First-principles data

compound  space group  case  functional  remark  Si-29 contact hyperfine constant [MHz]  ²⁹Si anisotropic hyperfine parameter b (with A∥ = a + 2b) [MHz]
monoclinic hafnia  -  Si–Si complex (SiHf–SiHf), charge +1, spin 1/2, about C1 symmetry, nucleus: Si with 4 O at 1.65 to 1.71 Å, part of the defect, 3.2 Å from the atom with the most spin  PBEsol on HSE06 geometries  the isotropic part lacks core polarization  0.27  -0.26
4H-silicon carbide  -  Ga–F complex (Ga_Si–F_i), 4H polytype, charge -1, spin 1/2, on the hexagonal site of Si, about C1 symmetry, nucleus: Si with 4 C at 1.83 to 1.89 Å, 1.83 Å from the atom with the most spin, mean of 2 alike  DD-PBE0 on HSE06 geometries  this charge is never the stable one; the isotropic part lacks core polarization  26.6  -0.95
diamond cubic silicon  -  Au–Li complex (Au_Si–Li_i), charge -1, spin 1/2, about C1 symmetry, nucleus: Si with 3 Si at 2.32 to 2.36 Å, 1 Au at 2.41 Å and 1 Li at 2.69 Å, 3.81 Å from the atom with the most spin  r2SCAN on HSE06 geometries  rough, as it's sensitive to the k-mesh; the isotropic part lacks core polarization  -26.4  -7.23
hafnon (hafnium silicate)  -  Al–N complex (AlSi–NO), charge +1, spin 1/2, about C1 symmetry, nucleus: Si with 4 O at 1.60 to 1.75 Å, 2.55 Å from the atom with the most spin  DD-PBE0 on HSE06 geometries  this charge is never the stable one; the isotropic part lacks core polarization  -25.2  -3.14
β-silicon nitride  P63/m  Hf–vacancy complex (HfSi–VN), charge -2, spin 1/2, on the N site with 3 Si at a mean 1.74 Å, about Cs symmetry, nucleus: Si with 4 N at 1.68 to 1.75 Å, 3.29 Å from the atom with the most spin  r2SCAN on HSE06 geometries  the isotropic part lacks core polarization  -40.9  -1.79
alpha-quartz SiO2  P3221  S on O's site next to a vacancy of O, charge -1, spin 1/2, about C1 symmetry, nucleus: Si with 2 O at 1.66 to 1.69 Å, 1 S at 2.15 Å and 1 Si at 2.37 Å, with the most spin  r2SCAN on HSE06 geometries  a lower, rearranged state exists; the isotropic part lacks core polarization  -584  -26.3
zinc-blende SiGe  -  Hg atom occupying a Si lattice site (HgSi), an ordered alloy, charge 0, spin 1, about C3v symmetry, nucleus: Si with 4 Ge at 2.36 to 2.41 Å, 2.36 Å from the atom with the most spin, mean of 3 alike  HSE06  the ground state is unsure; the isotropic part lacks core polarization  3.85  -0.59
Si2N2O  Cmc21  C on N's site next to N on O's site, charge -1, spin 1/2, about C1 symmetry, nucleus: Si with 4 N at 1.62 to 1.77 Å, 4.38 Å from the atom with the most spin  DD-PBE0 on HSE06 geometries  the isotropic part lacks core polarization  -24.0  -2.33
zinc-blende GaAs  F-43m  Si on Ga's site next to a vacancy of As, charge +1, spin 1/2, about Cs symmetry, nucleus: Si with 3 As at 2.39 Å, part of the defect and with the most spin  HSE06  this charge is never the stable one; the isotropic part lacks core polarization  -544  -43.8
BN  F-43m  Si on B's site next to a vacancy of N, charge -1, spin 1/2, about C1 symmetry, nucleus: Si with 3 N at 1.89 to 1.97 Å and 3 B at 2.00 to 2.14 Å, part of the defect, 2.14 Å from the atom with the most spin  r2SCAN on HSE06 geometries  the isotropic part lacks core polarization  29.8  -30.7